Computed values

When HfTi₅ (space group #71) is calculated with DFT (r2SCAN), the shear modulus is 63.1 GPa, the elastic modulus is 157 GPa, the Poisson ratio (ν) is 0.25, the calculated density is 6.35 g/cm3, the bulk modulus B is 103 GPa and the universal elastic anisotropy index is 0.15.
When Ti₂PdZn₃ (space group #69) is calculated with DFT (r2SCAN), the shear modulus is 45.3 GPa, the elastic modulus is 121 GPa, the Poisson ratio (ν) is 0.33, the calculated density is 7.43 g/cm3, the bulk modulus B is 116 GPa and the universal elastic anisotropy index is 1.6.
We ran r2SCAN+rVV10 on antiperovskite La3InN (space group Pm-3m) and found that its shear modulus is 46.7 GPa, its elastic modulus is 115 GPa, its Poisson ratio (ν) is 0.23, its calculated density is 6.76 g/cm3, its bulk modulus B is 71.6 GPa and its universal elastic anisotropy index is 0.02. Measurements on it find a density of 6.821 g/cm³ (cubic, calculated from X-ray lattice parameter).
When LaAg₄ (space group #139) is calculated with DFT (r2SCAN), the shear modulus is 15.5 GPa, the elastic modulus is 43.6 GPa, the Poisson ratio (ν) is 0.41, the calculated density is 8.66 g/cm3, the bulk modulus B is 76.7 GPa and the universal elastic anisotropy index is 1.3.
We ran DFT (r2SCAN) on Ca₃La₂Ir₃O₁₄ (space group #12) and found that its shear modulus is 75.4 GPa, its elastic modulus is 194 GPa, its Poisson ratio (ν) is 0.29, its calculated density is 6.85 g/cm3, its bulk modulus B is 150 GPa and its universal elastic anisotropy index is 0.16.
We ran DFT (r2SCAN) on Ti₂MnIr₂AuGa₂ (space group #25) and found that its shear modulus is 61.6 GPa, its elastic modulus is 164 GPa, its Poisson ratio (ν) is 0.33, its calculated density is 12.2 g/cm3, its bulk modulus B is 152 GPa and its universal elastic anisotropy index is 2.0.
When Sr₂Ga₂S₅ (space group #61) is calculated with DFT (r2SCAN), the shear modulus is 25.1 GPa, the elastic modulus is 63.3 GPa, the Poisson ratio (ν) is 0.26, the calculated density is 3.71 g/cm3, the bulk modulus B is 44.0 GPa and the universal elastic anisotropy index is 0.30.
We ran DFT (r2SCAN) on Ca₃LaRhO₆ (space group #167) and found that its shear modulus is 39.6 GPa, its elastic modulus is 107 GPa, its Poisson ratio (ν) is 0.35, its calculated density is 5.22 g/cm3, its bulk modulus B is 117 GPa and its universal elastic anisotropy index is 1.3.